According to transition-state theory on RPBE with r2SCAN+rVV10's prefactor, an adsorbed Co monomer on a pseudomorphic Rh double layer on Cu(111) (remark: not checked against measurements; probably depends on the cell's size; the added element's arrangement is assumed; the prefactor is assumed, and may be tenfold off) has a single-path hopping rate in the most favourable direction at 25 °C of 1.1e+10 s⁻¹, a single-path hopping rate in the most favourable direction at 100 °C of 3.2e+10 s⁻¹ and a single-path hopping rate in the most favourable direction at 250 °C of 1.2e+11 s⁻¹.
According to HSE06 on r2SCAN geometries, an H atom (neighbours Zn at 1.60 Å (which has 3 O), In at 2.25 Å (4 O); nearest O at 2.68 and 2.77 Å) at an O vacancy holding one H (charge -1; as H on metal; the missing O was bonded to 2 In and 2 Zn; nearest metals Zn at 1.7 Å, In at 2.2 Å, Zn at 2.3 Å, In at 2.6 Å and Zn at 3.7 Å) in amorphous 3:1:1 indium-gallium-zinc oxide (remark: such values missed their lab check, which had only other elements; a learned potential made the glass; it may ionize in a larger cell; metals trap two of the electrons, and in HSE06 such forms are almost never as stable as charge +1) has a quadrupolar coupling C_Q(²H) of 0.073 MHz and an asymmetry parameter η of the electric field gradient tensor of 0.05.
According to r2SCAN on HSE06 geometries, a complex of a magnesium-on-silicon substitution and a phosphorus-on-silicon substitution (Mg_Si–P_Si) in 4H-silicon carbide (4H polytype, charge +1, spin 1, on the quasi-cubic site of Si and the quasi-cubic site of Si, about C1 symmetry, nucleus: Si with 4 C at 1.85 to 1.89 Å, 3.77 Å from the atom with the most spin) (remark: the isotropic part lacks core polarization) has a ²⁹Si isotropic hf coupling (A_xx + A_yy + A_zz)/3 of 13.2 MHz and a ²⁹Si anisotropic HFCC A_aniso (A∥ = A_iso + 2A_aniso) of 0.33 MHz.
According to rev-vdW-DF2, an ordered monolayer of the thiol C12H23F3S (R-SH → RS* + ½ H2, R = 12,12,12-trifluorododecyl) on bare Pt(111) substrate (molecules packed at 4.28 per nm², 2 to a cell) (remark: this kind of calculation missed its lab check; such tilts were far too large) has a mean θ_tilt (tail axis to surface normal) of 40 degrees.
At the rev-vdW-DF2 level, NiCp adsorbed on Al-terminated NiAl(100) shows a closest Ni(ads)–Al(surf) contact of 2.45 angstrom, a minimum Ni-Ni bond length between adsorbate and surface of 2.75 angstrom, a nickel–carbon bond length in the adsorbate of 2.12 angstrom and a length of the C–C bond in the adsorbed state of 1.43 angstrom.
At the DD-PBE0 on HSE06 geometries level, a complex of a magnesium-on-hafnium substitution and a tungsten-on-hafnium substitution (Mg_Hf–W_Hf) in monoclinic hafnium dioxide (charge -2, spin 1, about C1 symmetry, nucleus: Mg with 6 O at 2.03 to 2.25 Å, part of the defect, 3.16 Å from the atom with the most spin) (remark: the isotropic part lacks core polarization) shows an A_iso(²⁵Mg) of -0.95 MHz and an axial component b of the ²⁵Mg hyperfine tensor (A_∥ = A_iso + 2b) of -0.14 MHz.
According to r²SCAN, C on S's site next to Re on Mo's site in 2H-MoS2 (space group P63/mmc) (2H polytype, at the measured lattice, charge -1, Cs symmetry, local vibrational mode: the highest of 3, mainly a stretch of Re-C) has an ω_harm of 633 1/cm and a harmonic wavenumber ν̃ with the defect's carbon-12 atom replaced by carbon-13 of 609 1/cm.
According to optB88-vdW//rev-vdW-DF2, the reaction cyclo[C(CH2)CCHCHCH]* → cyclo[C(CH)CCHCHCH]* + H* on Si-terminated PtSi(011) (axes b < a < c) precovered with 15.8 Si per nm² (supercell area of 1.58 nm²) (remark: the same calculation in rev-vdW-DF2 missed its lab check on clean surfaces' barriers; the surface itself rearranges; the layer rearranges into a lower form than its reference; an adsorbed state may be short-lived; the layer rearranges into a higher form than its reference, and a lower one may exist; the search may have missed a lower arrangement of the layer) has a reverse activation barrier from the separately adsorbed products of 1.07 eV.
According to HISS, an O vacancy near the interface of amorphous La2O3 on amorphous SiO2 (2.4 Å into the amorphous La2O3 from interface 1, at a site bonded to 3 La, Fermi level at the VBM of amorphous La2O3, against O2 molecules) (remark: one site in one model; not converged with the cell's size; a broken-symmetry spin state; not checked against measurements) has a ΔE_f, charge state -2 of 15.94 eV.
According to r²SCAN, cadmium telluride (space group F-43m) (compressive loading in the [100] direction, uniaxial stress state) (remark: past the first instability in r2SCAN) has a lowest elastic wave modulus when strained 30% in compression of 5.2 GPa.
According to HSE06, a beryllium-on-indium substitution (Be_In) in c-indium sesquioxide (charge +1, spin 1, on the In site with 6 O at a mean 2.19 Å, about C1 symmetry, nucleus: In with 6 O at 2.11 to 2.25 Å, 2.25 Å from the atom with the most spin) (remark: a lower, rearranged state exists; the isotropic part lacks core polarization) has a smallest-magnitude principal component of the indium-115 hyperfine interaction of -29.6 MHz, a ¹¹⁵In A-tensor principal component (middle in magnitude) of -30.4 MHz and a largest-magnitude principal value of the ¹¹⁵In hyperfine tensor of -33.4 MHz.
At the PBEsol + harmonic transition-state theory on rescaled r2SCAN geometries and vibrations level, chlorine interstitial migration in tungsten mononitride (space group Pm-3m) (ground state Cl on a N site with the N atom pushed out, 1 bar Cl2, dilute limit, no compound formation) (remark: not checked against measurements; the lowest interstitial has a host atom off its site, which may take a high barrier to reach; in the undisturbed crystal it would dissolve less, bind to vacancies much more strongly and perhaps move faster; one saddle of the network is mostly a move of host atoms, with an assumed prefactor; a lower path may have been missed) shows a log₁₀ of the permeability Φ (atoms m⁻¹ s⁻¹) at 100 °C of -89.3, a log₁₀ of the permeability Φ (atoms m⁻¹ s⁻¹) at 400 °C of -42.0 and a log₁₀ of the permeability Φ (atoms m⁻¹ s⁻¹) at 800 °C of -20.0.